Computed values

compound & case & functional & remark & result \\
\hline
hydroxylated α-Al2O3(0001) (15.3 bridging OH/nm²) & C atom (in a molecule with no bond to the surface; bonded to 3 H and C; one of 4 alike) of intact adsorbed Si(OEt)4, coverage 0.73 per nm² & PBEsol ΔSCF on r2SCAN+rVV10 geometries & not checked against measurements & ΔEB(C 1s) versus C bonded to 3 H and C in Si(OEt)4 vapour -0.85 eV \\
hydroxylated bixbyite In2O3(111), with 3.4 bridging OH per nm² & C atom (in C4H13N2OSn; bonded to 3 H and N; one of 4 alike) of the adsorbed product of the step O-Sn(NMe2)3* + H2O → O-Sn(NMe2)2(OH)* + HNMe2 (earlier: Sn(NMe2)4 binds at O-H and loses NMe2 as HNMe2), coverage 0.56 per nm² & HSE06 ΔSCF on r2SCAN+rVV10 geometries & not checked against measurements; the product may have lower forms & carbon 1s binding energy minus that of carbon bonded to 3 hydrogen atoms and one nitrogen atom in gaseous Sn(NMe2)4 -1.23 eV \\